DFT results

Task: estimate the r2SCAN result for hexagonal VSi₂(11-20) surface (9.8 Å thick film).
Answer: work function φ 4.34 eV
Experiment gives VSi2 (P6222) a work function of 3.2 eV (298 K).

Task: estimate the HSE06 result for CrMo₂VN₄(11-20) surface (P3m1) (6.9 Å thick film).
Answer: work function φ 4.16 eV

Q: What does LDA give for AlInAu₃(010) surface (P2₁/m) (8.5 Å thick film)?
A: The work function φ is 4.66 eV.

Q: What does r2SCAN give for the (010) surface of Ag5Cu4 (Fmm2) (17.6 Å film)?
A: The work function φ is 4.28 eV.

Task: estimate the PBEsol result for NiCo₂TiSi₂(010) surface (P2₁/m) (5.4 Å thick film).
Answer: work function φ 4.77 eV

Task: estimate the optB86b-vdW+SOC result for Pt₆Cr₂B(111) surface (Fm-3m) (4.6 Å thick film).
Answer: work function φ 5.54 eV

Task: estimate the HSEsol result for a film, in (001) orientation, of In₂Mg₂Ca₃ (slab thickness of about 10 Å, indexed in the ordered cell, Ca atoms nearest the surface replaced with Li).
Answer: work function φ 3.45 eV

Q: What does r2SCAN give for the (001) surface of HfCoSi (Pnma) (14.0 Å film)?
A: The work function φ is 3.60 eV.

Task: estimate the HSE06 result for Ir₃Ru(110) surface (P4/mmm) (9.5 Å thick film).
Answer: work function φ 5.53 eV

Q: What does HSE06 give for SnPd₂BaSb(010) surface (P2₁/m) (9.3 Å thick film)?
A: The work function φ is 3.87 eV.

Q: What does optB88-vdW give for TiZr₂N₂(100) surface (C2/m) (9.2 Å thick film) (remark: doubtful: the pseudopotential, basis or grid may have caused an error)?
A: The work function φ is 3.13 eV.

Task: estimate the rev-vdW-DF2 result for an atomically thin sheet of W₃NbS₈ (Pm) (2 layers thick).
Answer: work function φ 5.83 eV

Task: estimate the r2SCAN+SOC result for TlHf₂C MAX phase(10-10) surface (14.3 Å thick film).
Answer: work function φ 3.73 eV

Q: What does HSE12s give for Sn₃NiPd₂La₃(10-10) surface (P-62m) (6.6 Å thick film)?
A: The work function φ is 2.65 eV.

Task: estimate the r2SCAN result for CrNb₄N₅(001) surface (I4/m) (6.5 Å thick film).
Answer: work function φ 2.98 eV

Task: estimate the HSE12 result for a film, in (101) orientation, of Cu₃Ag₂ (film thickness ~8 Å).
Answer: work function φ 4.14 eV

Q: What does PBEsol give for a film, in (101) orientation, of ZnRh₅ (~10 Å thick ({331} of the parent cubic lattice), outermost Rh replaced by Pt)?
A: The work function φ is 5.05 eV.

Q: What does PBEsol give for GaAu₂BaGe(100) surface (P4/nmm) (6.9 Å thick film)?
A: The work function φ is 3.52 eV.

Task: estimate the PBEsol result for a film, in (100) orientation, of Rh₇V₃ (~13 Å thick ({110} of the parent cubic lattice), outermost Rh replaced by Pt).
Answer: work function φ 4.46 eV

Q: What does TM give for Cu₂Pt(10-10) surface (P-3m1) (4.6 Å thick film)?
A: The work function φ is 5.16 eV.

Q: What does LDA give for Rh₅Hf₄Sc(110) surface (P4/mmm) (6.9 Å thick film)?
A: The work function φ is 3.92 eV.

Task: estimate the r2SCAN+SOC result for CuRh₃Sc₄(110) surface (P4/mmm) (11.2 Å thick film).
Answer: work function φ 3.90 eV

Task: estimate the r2SCAN+SOC result for the (100) surface of Zr4PtCu (I422) (6.6 Å film).
Answer: work function φ 3.27 eV

Task: estimate the HSE06 result for Ag₃Pt(11-20) surface (R-3m) (5.6 Å thick film).
Answer: work function φ 4.21 eV